DFT results

| Crystal | Symmetry | System | Functional | Remark | Result |
|---|---|---|---|---|---|
| rhombohedral Pd20Sb7 | R-3, No. 148 | - | RPBE | −0.19 eV on another face | ΔE_H (RPBE) -0.39 eV |
| trigonal Zr2NbC3 | P-3m1, No. 164 | - | r2SCAN | - | mean atomic volume 12.4 Å³/atom |
| Pb2SeI2 | R-3m | - | r²SCAN+rVV10 | - | bulk modulus K 22 GPa |
| SrGaGe2 | P-3m1 | (10-11) surface | r²SCAN+rVV10 | - | surface energy γ 0.75 J/m² |
| monoclinic IrSbSe4 | C2/m, No. 12 | - | r²SCAN+rVV10 | - | ρ_calc 7.30 g/cm³; energy relative to competing phases -20 meV per atom; E_coh 3.89 eV per atom |
| tetragonal FePb2 (101) surface | I4/mcm, No. 140 | - | r2SCAN | - | E_vac − E_F 3.89 eV |
| orthorhombic Ba5Si2N6 | P212121, No. 19 | - | G₀W₀@r²SCAN (with r²SCAN's spin-orbit coupling added) | - | calculated G0W0+SOC direct band gap 2.63 eV; calculated G₀W₀+SOC gap difference E_g(direct) − E_g(fundamental) 0.07 eV |
| hexagonal Gd3CdAlS7 | P63, No. 173 | - | HSE06 | - | calculated minimum direct energy gap 3.31 eV |